compound, symmetry, system, theory, remark, product of resistivity and electron mean free path along the c direction [10⁻¹⁶ Ω m²]
Cu₃Ca₂Sb, "R3̄m, rhombohedral", constrained to the Ca₂Pd₃Sb lattice, r2SCAN meta-GGA, -, 10.81
SnInCu, "P4₂/mmc, tetragonal", -, DFT (PBEsol), -, 10.62
Al₂ZnLaSi, "I4mm, tetragonal", -, r2SCAN meta-GGA, -, 9.863
Ta₅Sc, "P6̄2m, hexagonal", -, r2SCAN meta-GGA, -, 8.707
ZnNb₂, "P4/nmm, tetragonal", -, DFT (PBEsol), -, 16.56
SnLaC, "P4/nmm, tetragonal", -, r2SCAN meta-GGA, -, 32.44
Mo₂Ti₂GeSi, "P4mm, tetragonal", constrained to the Ti₂V₂GeSi lattice, DFT (PBEsol), -, 18.79
Ga₂ZnRu, "P4/mmm, tetragonal", -, DFT (PBEsol), -, 9.474
Al₃Pt₂Lu, "P6/mmm, hexagonal", -, r2SCAN meta-GGA, -, 14.07
Al₂C, "P3̄m1, trigonal", -, DFT (PBEsol), -, 15.81
Pt2InGa, P4/mmm, -, r2SCAN meta-GGA, -, 10.89
VCaB₄, "P6/mmm, hexagonal", constrained to the CaNbB₄ lattice, DFT (PBEsol), -, 19.45
Li₂CaSr₃, "P4/mmm, tetragonal", -, r2SCAN meta-GGA, -, 16.72
ZrTi2TaGe2, P4mm, -, r2SCAN meta-GGA, -, 24.47
HfZrMoN2, R3m, -, r2SCAN meta-GGA, -, 11.32
Ga₂YLaGe₂, "P3̄m1, trigonal", -, DFT (PBEsol), doubtful: the cell's symmetry or starting geometry may have kept it from a lower structure, 34.40
CaCu3Ge, P4mm, -, r2SCAN meta-GGA, -, 7.577
PtMgCaGe₂, "I4̄m2, tetragonal", -, r2SCAN meta-GGA, -, 22.58
Ni₃PtCa₂, "R3̄m, rhombohedral", -, r2SCAN meta-GGA, -, 10.08
NbLaGe, "P4/nmm, tetragonal", -, r2SCAN meta-GGA, -, 34.43
TaCuGe, P4/nmm, -, r2SCAN meta-GGA, -, 33.69
PdB₄, "R3̄m, rhombohedral", -, DFT (PBEsol), -, 12.27
CdY2ScN, P4/mmm, -, r2SCAN meta-GGA, -, 25.41
IrRuCaAs₂, "I4̄m2, tetragonal", -, r2SCAN meta-GGA, -, 16.03
Ir₃Zr₂Mg, "P4/mmm, tetragonal", -, DFT (PBEsol), -, 58.15
RuYLa₂Ca, "P4/mmm, tetragonal", -, r2SCAN meta-GGA, -, 19.20
AlMo₂, "P6₃/mmc, hexagonal", -, r2SCAN meta-GGA, -, 10.13
Ag₂Ca₃Si, "P4/mmm, tetragonal", -, r2SCAN meta-GGA, -, 30.15
Zn₃PdNi₂, "P4/mmm, tetragonal", constrained to the Rh₂PdZn₃ lattice, DFT (PBEsol), -, 9.796
Pt2Zn2Sn, P-3m1, -, DFT (PBEsol), -, 13.31
AlCaLa₂, "P4mm, tetragonal", -, r2SCAN meta-GGA, -, 54.56
RhRu₂, "P6₃/mmc, hexagonal", -, r2SCAN meta-GGA, -, 5.253